First-principles data

Within DFT (r2SCAN), Pd2Sn9Sr3 (Immm, No. 71) is found to have a plasma frequency ω_p of 3.62 eV, a v_F,rms of 5.71 ×10⁵ m/s, an electrical resistivity times electron MFP of 22.9 ×10⁻¹⁶ Ω m², a lowest Drude plasma frequency of 3.44 eV, a highest plasma frequency ω_p in any direction of 3.76 eV and a ρλ product along the best axis of 22.8 ×10⁻¹⁶ Ω m².
PdScZr (P4mm, No. 99) was studied in DFT (r2SCAN), where its plasma frequency ω_p equals 3.85 eV, its v_F,rms equals 3.96 ×10⁵ m/s, its electrical resistivity times electron MFP equals 14.1 ×10⁻¹⁶ Ω m², its lowest Drude plasma frequency equals 3.44 eV, its highest plasma frequency ω_p in any direction equals 4.04 eV and its ρλ product along the best axis equals 13.6 ×10⁻¹⁶ Ω m².
Within DFT (r2SCAN), Rh4Sb3Sr2Zr (P-4m2, No. 115) is found to have a plasma frequency ω_p of 2.44 eV, a v_F,rms of 3.16 ×10⁵ m/s, an electrical resistivity times electron MFP of 28.7 ×10⁻¹⁶ Ω m², a lowest Drude plasma frequency of 2.13 eV, a highest plasma frequency ω_p in any direction of 2.58 eV and a ρλ product along the best axis of 26.9 ×10⁻¹⁶ Ω m².
Within DFT (r2SCAN), Ti8Sn4ON3 (P-3m1) is found to have a plasma frequency ω_p of 4.63 eV, a v_F,rms of 3.99 ×10⁵ m/s, an electrical resistivity times electron MFP of 10.8 ×10⁻¹⁶ Ω m², a lowest Drude plasma frequency of 2.59 eV, a highest plasma frequency ω_p in any direction of 5.37 eV and a ρλ product along the best axis of 7.88 ×10⁻¹⁶ Ω m².
Within DFT (r2SCAN), Cu2GePdS4 (I-42m, No. 121) is found to have a plasma frequency ω_p of 2.25 eV, a v_F,rms of 2.54 ×10⁵ m/s, an electrical resistivity times electron MFP of 28.9 ×10⁻¹⁶ Ω m², a lowest Drude plasma frequency of 1.86 eV, a highest plasma frequency ω_p in any direction of 2.42 eV and a ρλ product along the best axis of 25.8 ×10⁻¹⁶ Ω m².
Within DFT (r2SCAN), Ga2Li3Pd4 (P-3m1, No. 164) is found to have a plasma frequency ω_p of 6.08 eV, a v_F,rms of 8.85 ×10⁵ m/s, an electrical resistivity times electron MFP of 12.3 ×10⁻¹⁶ Ω m², a lowest Drude plasma frequency of 5.37 eV, a highest plasma frequency ω_p in any direction of 6.40 eV and a ρλ product along the best axis of 11.3 ×10⁻¹⁶ Ω m².
B4LaMn4 (P2/c, No. 13) was studied in DFT (r2SCAN), where its plasma frequency ω_p equals 1.58 eV, its v_F,rms equals 1.50 ×10⁵ m/s, its electrical resistivity times electron MFP equals 32.2 ×10⁻¹⁶ Ω m², its lowest Drude plasma frequency equals 1.50 eV, its highest plasma frequency ω_p in any direction equals 1.66 eV and its ρλ product along the best axis equals 31.1 ×10⁻¹⁶ Ω m².
Within DFT (r2SCAN), Fe3Hf2Zr (P4/mmm, No. 123) is found to have a plasma frequency ω_p of 3.59 eV, a v_F,rms of 4.87 ×10⁵ m/s, an electrical resistivity times electron MFP of 19.4 ×10⁻¹⁶ Ω m², a lowest Drude plasma frequency of 2.72 eV, a highest plasma frequency ω_p in any direction of 3.95 eV and a ρλ product along the best axis of 16.0 ×10⁻¹⁶ Ω m².
Within r2SCAN+rVV10, Bi4In15Sb (P4/mmm, No. 123) is found to have a plasma frequency ω_p of 7.15 eV, a v_F,rms of 10.6 ×10⁵ m/s, an electrical resistivity times electron MFP of 11.0 ×10⁻¹⁶ Ω m², a lowest Drude plasma frequency of 6.36 eV, a highest plasma frequency ω_p in any direction of 7.51 eV and a ρλ product along the best axis of 10.1 ×10⁻¹⁶ Ω m².
Within DFT (r2SCAN), NbNi6W (Pmm2, No. 25) is found to have a plasma frequency ω_p of 3.26 eV, a v_F,rms of 2.90 ×10⁵ m/s, an electrical resistivity times electron MFP of 14.7 ×10⁻¹⁶ Ω m², a lowest Drude plasma frequency of 2.36 eV, a highest plasma frequency ω_p in any direction of 4.24 eV and a ρλ product along the best axis of 9.03 ×10⁻¹⁶ Ω m².
K3Tl2S4 (C2/c) was studied in r2SCAN+rVV10, where its plasma frequency ω_p equals 1.23 eV, its v_F,rms equals 1.83 ×10⁵ m/s, its electrical resistivity times electron MFP equals 66.2 ×10⁻¹⁶ Ω m², its lowest Drude plasma frequency equals 0.52 eV, its highest plasma frequency ω_p in any direction equals 1.96 eV and its ρλ product along the best axis equals 27.1 ×10⁻¹⁶ Ω m².
Pd14PtSe (Amm2, No. 38) was studied in DFT (r2SCAN), where its plasma frequency ω_p equals 2.66 eV, its v_F,rms equals 1.76 ×10⁵ m/s, its electrical resistivity times electron MFP equals 14.0 ×10⁻¹⁶ Ω m², its lowest Drude plasma frequency equals 2.10 eV, its highest plasma frequency ω_p in any direction equals 2.94 eV and its ρλ product along the best axis equals 11.8 ×10⁻¹⁶ Ω m².
Within r2SCAN+U+rVV10, BrCl2CrK (P4/mmm, No. 123) is found to have a plasma frequency ω_p of 2.35 eV, a v_F,rms of 5.68 ×10⁵ m/s, an electrical resistivity times electron MFP of 52.9 ×10⁻¹⁶ Ω m², a lowest Drude plasma frequency of 2.32 eV, a highest plasma frequency ω_p in any direction of 2.41 eV and a ρλ product along the best axis of 51.9 ×10⁻¹⁶ Ω m².
Within DFT (r2SCAN), CaCrIn5 (P4/mmm) is found to have a plasma frequency ω_p of 4.94 eV, a v_F,rms of 7.75 ×10⁵ m/s, an electrical resistivity times electron MFP of 17.0 ×10⁻¹⁶ Ω m², a lowest Drude plasma frequency of 4.70 eV, a highest plasma frequency ω_p in any direction of 5.39 eV and a ρλ product along the best axis of 14.8 ×10⁻¹⁶ Ω m².
HfTiAu4 (P4/mmm) was studied in DFT (r2SCAN), where its plasma frequency ω_p equals 2.76 eV, its v_F,rms equals 3.52 ×10⁵ m/s, its electrical resistivity times electron MFP equals 25.6 ×10⁻¹⁶ Ω m², its lowest Drude plasma frequency equals 1.34 eV, its highest plasma frequency ω_p in any direction equals 3.25 eV and its ρλ product along the best axis equals 18.8 ×10⁻¹⁶ Ω m².
GaGePt4Sc2 (Amm2, No. 38) was studied in DFT (r2SCAN), where its plasma frequency ω_p equals 3.42 eV, its v_F,rms equals 5.07 ×10⁵ m/s, its electrical resistivity times electron MFP equals 23.1 ×10⁻¹⁶ Ω m², its lowest Drude plasma frequency equals 2.38 eV, its highest plasma frequency ω_p in any direction equals 4.64 eV and its ρλ product along the best axis equals 13.0 ×10⁻¹⁶ Ω m².
NbNi14Cu (P4/mmm) was studied in DFT (r2SCAN), where its plasma frequency ω_p equals 3.39 eV, its v_F,rms equals 2.08 ×10⁵ m/s, its electrical resistivity times electron MFP equals 12.0 ×10⁻¹⁶ Ω m², its lowest Drude plasma frequency equals 2.66 eV, its highest plasma frequency ω_p in any direction equals 3.70 eV and its ρλ product along the best axis equals 10.9 ×10⁻¹⁶ Ω m².
Within DFT (r2SCAN), Ir12Si7Sr2 (P-6, No. 174) is found to have a plasma frequency ω_p of 1.73 eV, a v_F,rms of 2.11 ×10⁵ m/s, an electrical resistivity times electron MFP of 39.9 ×10⁻¹⁶ Ω m², a lowest Drude plasma frequency of 1.30 eV, a highest plasma frequency ω_p in any direction of 2.37 eV and a ρλ product along the best axis of 20.6 ×10⁻¹⁶ Ω m².
Within DFT (r2SCAN), Ca2Ga4SnZn3 (P-4m2, No. 115) is found to have a plasma frequency ω_p of 4.94 eV, a v_F,rms of 9.86 ×10⁵ m/s, an electrical resistivity times electron MFP of 21.0 ×10⁻¹⁶ Ω m², a lowest Drude plasma frequency of 2.17 eV, a highest plasma frequency ω_p in any direction of 5.85 eV and a ρλ product along the best axis of 15.3 ×10⁻¹⁶ Ω m².
Within DFT (r2SCAN), As2SSc6Te3 (C2/m, No. 12) is found to have a plasma frequency ω_p of 2.57 eV, a v_F,rms of 3.59 ×10⁵ m/s, an electrical resistivity times electron MFP of 28.2 ×10⁻¹⁶ Ω m², a lowest Drude plasma frequency of 1.73 eV, a highest plasma frequency ω_p in any direction of 3.17 eV and a ρλ product along the best axis of 19.5 ×10⁻¹⁶ Ω m².
Pd2W (Immm, No. 71) was studied in DFT (r2SCAN), where its plasma frequency ω_p equals 5.58 eV, its v_F,rms equals 5.61 ×10⁵ m/s, its electrical resistivity times electron MFP equals 9.79 ×10⁻¹⁶ Ω m², its lowest Drude plasma frequency equals 3.92 eV, its highest plasma frequency ω_p in any direction equals 7.20 eV and its ρλ product along the best axis equals 6.36 ×10⁻¹⁶ Ω m².
Within DFT (r2SCAN), BaNiTiS3 (Cmcm) is found to have a plasma frequency ω_p of 1.18 eV, a v_F,rms of 2.07 ×10⁵ m/s, an electrical resistivity times electron MFP of 80.5 ×10⁻¹⁶ Ω m², a lowest Drude plasma frequency of 0.29 eV, a highest plasma frequency ω_p in any direction of 1.66 eV and a ρλ product along the best axis of 43.8 ×10⁻¹⁶ Ω m².
Within DFT (r2SCAN), MgAu3Ga (Pmmn) is found to have a plasma frequency ω_p of 6.58 eV, a v_F,rms of 9.68 ×10⁵ m/s, an electrical resistivity times electron MFP of 11.5 ×10⁻¹⁶ Ω m², a lowest Drude plasma frequency of 5.85 eV, a highest plasma frequency ω_p in any direction of 7.09 eV and a ρλ product along the best axis of 10.1 ×10⁻¹⁶ Ω m².
Within DFT (r2SCAN), CaYZn (I4mm, No. 107) is found to have a plasma frequency ω_p of 2.99 eV, a v_F,rms of 3.44 ×10⁵ m/s, an electrical resistivity times electron MFP of 19.7 ×10⁻¹⁶ Ω m², a lowest Drude plasma frequency of 2.99 eV, a highest plasma frequency ω_p in any direction of 3.00 eV and a ρλ product along the best axis of 17.8 ×10⁻¹⁶ Ω m².
Within DFT (r2SCAN), Ba3In3Ga (C2/m) is found to have a plasma frequency ω_p of 2.43 eV, a v_F,rms of 4.11 ×10⁵ m/s, an electrical resistivity times electron MFP of 35.6 ×10⁻¹⁶ Ω m², a lowest Drude plasma frequency of 1.02 eV, a highest plasma frequency ω_p in any direction of 3.74 eV and a ρλ product along the best axis of 15.5 ×10⁻¹⁶ Ω m².
Within DFT (r2SCAN), CdHLiPt2 (P4/mmm, No. 123) is found to have a plasma frequency ω_p of 6.69 eV, a v_F,rms of 10.5 ×10⁵ m/s, an electrical resistivity times electron MFP of 11.9 ×10⁻¹⁶ Ω m², a lowest Drude plasma frequency of 6.68 eV, a highest plasma frequency ω_p in any direction of 6.69 eV and a ρλ product along the best axis of 11.9 ×10⁻¹⁶ Ω m².
Within DFT (r2SCAN), Pd5CuAu6 (Immm) is found to have a plasma frequency ω_p of 5.64 eV, a v_F,rms of 6.58 ×10⁵ m/s, an electrical resistivity times electron MFP of 11.9 ×10⁻¹⁶ Ω m², a lowest Drude plasma frequency of 5.39 eV, a highest plasma frequency ω_p in any direction of 5.94 eV and a ρλ product along the best axis of 11.2 ×10⁻¹⁶ Ω m².
BMn2Pd6 (P4/mmm, No. 123) was studied in DFT (r2SCAN), where its plasma frequency ω_p equals 3.94 eV, its v_F,rms equals 6.51 ×10⁵ m/s, its electrical resistivity times electron MFP equals 22.4 ×10⁻¹⁶ Ω m², its lowest Drude plasma frequency equals 3.65 eV, its highest plasma frequency ω_p in any direction equals 4.45 eV and its ρλ product along the best axis equals 17.7 ×10⁻¹⁶ Ω m².
Within DFT (r2SCAN), FeOsP2Rb (I-4m2, No. 119) is found to have a plasma frequency ω_p of 2.29 eV, a v_F,rms of 2.76 ×10⁵ m/s, an electrical resistivity times electron MFP of 28.3 ×10⁻¹⁶ Ω m², a lowest Drude plasma frequency of 0.56 eV, a highest plasma frequency ω_p in any direction of 2.77 eV and a ρλ product along the best axis of 19.4 ×10⁻¹⁶ Ω m².
Within DFT (r2SCAN), Ti6AgSb2 (P-62m) is found to have a plasma frequency ω_p of 2.38 eV, a v_F,rms of 2.35 ×10⁵ m/s, an electrical resistivity times electron MFP of 21.6 ×10⁻¹⁶ Ω m², a lowest Drude plasma frequency of 1.35 eV, a highest plasma frequency ω_p in any direction of 3.66 eV and a ρλ product along the best axis of 9.68 ×10⁻¹⁶ Ω m².
Within DFT (r2SCAN), YMg4Zn (Pmma) is found to have a plasma frequency ω_p of 3.89 eV, a v_F,rms of 5.76 ×10⁵ m/s, an electrical resistivity times electron MFP of 19.6 ×10⁻¹⁶ Ω m², a lowest Drude plasma frequency of 3.13 eV, a highest plasma frequency ω_p in any direction of 4.48 eV and a ρλ product along the best axis of 15.8 ×10⁻¹⁶ Ω m².
Within DFT (r2SCAN), NbNi9Ge2 (P4/mmm) is found to have a plasma frequency ω_p of 2.14 eV, a v_F,rms of 2.37 ×10⁵ m/s, an electrical resistivity times electron MFP of 27.3 ×10⁻¹⁶ Ω m², a lowest Drude plasma frequency of 1.16 eV, a highest plasma frequency ω_p in any direction of 2.49 eV and a ρλ product along the best axis of 20.8 ×10⁻¹⁶ Ω m².